r²SCAN predicts that the Mn-Co-Au compound Mn₂CoAu [P4/nmm] has a largest atomic moment of 3.72 μB, a magnetisation of 0.00 T, a size of the spin polarisation at Fermi level of 0.00 % and a lead of parallel spins over the best other order of -94 meV per magnetic atom.
r2SCAN+rVV10 predicts that Li7BiS2 [I41md] has a density of 3.19 g/cm³, an energy above competing phases of 48 meV/atom and a cohesive energy of 3.11 eV/atom.
HSE06 predicts that KLi₂Sb (potassium lithium antimonide) [Fm-3m] has a calculated least direct gap of 2.38 eV and a calculated band gap with spin-orbit coupling of 1.82 eV.
HSE06 predicts that Ru₂TeS₃ [R3] has a calculated band gap of 1.34 eV.
r²SCAN predicts that the (100) face of Ca-Y-Al compound CaYAl [P6₃/mmc] has a work function of 2.52 eV.
r2SCAN+rVV10 predicts that Ga8Al8GeSi3Sb8Te4 [P222] has a formation energy of -0.20 eV/atom.
r²SCAN gives the (100) face of Zr₂Si₃ (zirconium silicide) [Pmma] a surface energy of 1.66 J/m2.
r²SCAN gives SrMg₂As₂ (strontium magnesium arsenide) [P-3m1] a net magnetic moment of 0.00 μB/atom.
r²SCAN predicts that SrMg2Pt2 [I4/mmm] has a volume of 21.6 Å³/atom.
r²SCAN gives NaBa₄Cu₃S₄F₄ (110) [P-42m] a surface energy of 0.68 J/m2.
r2SCAN+rVV10 predicts that Tl4In3AlS8 [P4/nbm] has a net magnetic moment of 0.00 μB/atom.
r2SCAN+rVV10 predicts that TiNb₄Se₁₀ (titanium niobium selenide) [Pm] (remark: the magnetic order is undecided) has a largest atomic moment of 0.53 μB, a magnetisation of 0.00 T and a lead of parallel spins over the best other order of -2 meV per magnetic atom.